Calculated properties

Ta6Ir5Ru3Al2 in I4mm / DFT (PBEsol) / cell volume per atom 15.0 Å³/atom
Fe3RhPd2 (100) in Cmmm, 3.8 Å thick film / PBEsol+SOC / net spin moment 1.85 μB/atom
YInV2O8 in I-4m2, Ti replacing vanadium (site 2 of 2), substitution level 1/8 / mBEEF / total spin moment per cell 0.999 μ_B / max. atomic spin moment ms 0.174 μ_B
ZrNi5B2 in Immm / DFT (PBEsol) / cell volume per atom 10.3 Å³/atom
Hg3Zn4S7 in I-4m2 / SOGGA / computed largest eigenvalue gap in the neighborhood of the Fermi level 0.596 eV / computed gap between the highest occupied and lowest unoccupied levels 0.596 eV
NiCu5 (010) in Amm2, 6.3 Å thick film / r2SCAN+rVV10 (remark: doubtful: it includes the strain energy of another functional's geometry) / γ_surf 2.23 J/m2
La2ReO5 (101) in I4/m, 9.9 Å thick film / vdW-DF2 (remark: doubtful: it includes the strain energy of another functional's geometry) / γ_surf 1.20 J/m2
TaNiAl2 (110) in P4/mmm, 6.0 Å thick film / HSE06 hybrid DFT / computed band gap 0.00 eV
CsNaMgO2 (110) in C2/c, 10.0 Å thick film / HSE06 hybrid DFT / computed band gap 2.37 eV
Mg2Pd10AlGa3 in Amm2 / PET-OMat-S (machine-learned potential) / transverse sound velocity vt of the polycrystalline aggregate 2.265 km/s / Debye temperature derived from elastic moduli 305.3 K
ordered Hf0.25Zr0.75P in Pm-3m / DFT (PBEsol) / density of electronic states g(E) within roughly 0.4 eV on either side of the Fermi level 0.446 states/eV per atom
La2Pd3AuGa4 in P-4m2, neutral vacancy on the Ga sublattice (site 2 of 3), vs. pure elements, 30 atoms/cell / PET-OMat-S (machine-learned potential) / formation energy E_f 1.36 eV